HISS gives Lu2Te3 [R-3] a calculated direct gap E<sub>g</sub>,dir of 2.289 eV.
HISS gives a Ti-on-vanadium substitution (site 3 of 3) in monoclinic Ba<sub>2</sub>O<sub>9</sub>V<sub>3</sub> [P2<sub>1</sub>, monoclinic] (1 in 6) a calculated largest spacing between adjacent energy levels near the Fermi level of 4.654 eV, a calculated occupied-unoccupied gap of 4.654 eV, a total spin magnetic moment of the cell of 1 μB and a maximum atom-resolved spin moment of 0.795 μB.